Simulation summary

Cr$_3$Ti [Immm, #71] by SevenNet-0 (machine-learned potential) (remark: doubtful: it relaxed to a cell whose proportions differ from the given one's by over 8%) -> lowest q = 0 optical phonon frequency ν$_{opt}$ (minus sign if imaginary) 146.3 cm^-1
TaV$_2$W$_3$ [Amm2, #38] by DFT (PBEsol) -> lowest q = 0 optical phonon frequency ν$_{opt}$ (minus sign if imaginary) 138.0 cm^-1, electron-phonon coupling constant λ 0.364, 300 K electron mean free path 9.338 nm
ordered In$_{0.25}$Al$_{0.75}$P [P$\bar{4}$m2, #115] by DFT (PBEsol) -> lowest q = 0 optical phonon frequency ν$_{opt}$ (minus sign if imaginary) 73.45 cm^-1, isotropic average of the lattice thermal conductivity tensor at room temperature 28.48 W m-1 K-1, in-plane (⊥ c) lattice thermal conductivity at room temperature 34.10 W m-1 K-1, κ$_{ph}$ ∥ c at room temperature 17.23 W m-1 K-1, average κ$_L$ at room temperature (isotopically pure) 28.52 W m-1 K-1
Al$_2$BInSb$_4$ [I$\bar{4}$, #82] by PET-OMat-S (machine-learned potential) -> lowest q = 0 optical phonon frequency ν$_{opt}$ (minus sign if imaginary) 58.94 cm^-1
Hg$_2$Se$_3$Zn [P3m1, #156], at 2 GPa by SOGGA -> lowest q = 0 optical phonon frequency ν$_{opt}$ (minus sign if imaginary) 17.41 cm^-1
Br$_6$GeK$_2$Pb [R3, #146] by DFT (PBEsol) -> lowest q = 0 optical phonon frequency ν$_{opt}$ (minus sign if imaginary) 35.54 cm^-1, average high-frequency dielectric constant 5.082, direction-averaged n(0) 2.254
Ge$_4$PbSn [Imm2, #44], +4.5% shear strain between [010] and [100] by PET-OMAD-S (machine-learned potential) -> lowest q = 0 optical phonon frequency ν$_{opt}$ (minus sign if imaginary) 32.64 cm^-1
chalcopyrite copper aluminum selenide [I$\bar{4}$2d, #122], +1% biaxial strain in the (100) plane by DFT (PBEsol) -> lowest q = 0 optical phonon frequency ν$_{opt}$ (minus sign if imaginary) 62.15 cm^-1
AgCl$_4$Cu$_3$ [I$\bar{4}$2m, #121] by MACE-MPA-0 (machine-learned potential) -> lowest q = 0 optical phonon frequency ν$_{opt}$ (minus sign if imaginary) 33.92 cm^-1
Cu$_2$RuV [P4/mmm, #123] by DFT (PBEsol) -> lowest q = 0 optical phonon frequency ν$_{opt}$ (minus sign if imaginary) 165.5 cm^-1
CsCu$_3$S$_2$ [C2/m, #12] by r2SCAN meta-GGA -> lowest q = 0 optical phonon frequency ν$_{opt}$ (minus sign if imaginary) 25.21 cm^-1
Al$_2$In$_3$P$_4$Sb [R3m, #160] by DFT (PBEsol) -> lowest q = 0 optical phonon frequency ν$_{opt}$ (minus sign if imaginary) 28.00 cm^-1
TiCu2Ga [P4/mmm] by SevenNet-l3i5 (machine-learned potential) -> lowest q = 0 optical phonon frequency ν$_{opt}$ (minus sign if imaginary) 109.4 cm^-1
IrNaTe$_2$ [R3m, #160] by DFT (PBEsol) -> lowest q = 0 optical phonon frequency ν$_{opt}$ (minus sign if imaginary) 87.98 cm^-1
BaO$_6$PdTe$_2$ [C2/c, #15] by r2SCAN meta-GGA -> lowest q = 0 optical phonon frequency ν$_{opt}$ (minus sign if imaginary) 35.31 cm^-1, average high-frequency dielectric constant 3.968, direction-averaged n(0) 1.992
rutile vanadium(IV) oxide, at 2.5 GPa by HSE12s -> lowest q = 0 optical phonon frequency ν$_{opt}$ (minus sign if imaginary) -107.8 cm^-1
Ag$_2$AlInTe$_4$ [I$\bar{4}$, #82] by r2SCAN meta-GGA -> lowest q = 0 optical phonon frequency ν$_{opt}$ (minus sign if imaginary) 30.16 cm^-1, isotropic average of the lattice thermal conductivity tensor at room temperature 1.782 W m-1 K-1, in-plane (⊥ c) lattice thermal conductivity at room temperature 1.820 W m-1 K-1, κ$_{ph}$ ∥ c at room temperature 1.705 W m-1 K-1, average κ$_L$ at room temperature (isotopically pure) 1.787 W m-1 K-1
Cd$_3$Hg$_2$STe$_4$ [Imm2, #44] by r2SCAN meta-GGA -> lowest q = 0 optical phonon frequency ν$_{opt}$ (minus sign if imaginary) 15.98 cm^-1, isotropic average of the lattice thermal conductivity tensor at room temperature 0.910 W m-1 K-1, average κ$_L$ at room temperature (isotopically pure) 0.915 W m-1 K-1
CdLi$_2$SeSiTe$_3$ [Cm, #8] by r2SCAN meta-GGA -> lowest q = 0 optical phonon frequency ν$_{opt}$ (minus sign if imaginary) 45.35 cm^-1
wolfram [Pm$\bar{3}$n, #223], +2.4% biaxial strain in the (110) plane, other dimensions held by MACE-MPA-0 (machine-learned potential) -> lowest q = 0 optical phonon frequency ν$_{opt}$ (minus sign if imaginary) 50.66 cm^-1
ordered HfS$_{0.5}$Se$_{1.5}$ [P$\bar{1}$, #2], on the lattice of Ti2SSe3 by rVV10 -> lowest q = 0 optical phonon frequency ν$_{opt}$ (minus sign if imaginary) 56.59 cm^-1
magnesium telluride [R$\bar{3}$m, #166], +2% uniaxial strain along [11-20], other dimensions held by rVV10 -> lowest q = 0 optical phonon frequency ν$_{opt}$ (minus sign if imaginary) 57.47 cm^-1
Cd$_5$Pt [Cmmm, #65] by r2SCAN meta-GGA -> lowest q = 0 optical phonon frequency ν$_{opt}$ (minus sign if imaginary) 65.05 cm^-1
CSi$_{13}$ [I$\bar{4}$m2, #119], on the lattice of Ge13C by r2SCAN meta-GGA -> lowest q = 0 optical phonon frequency ν$_{opt}$ (minus sign if imaginary) 65.55 cm^-1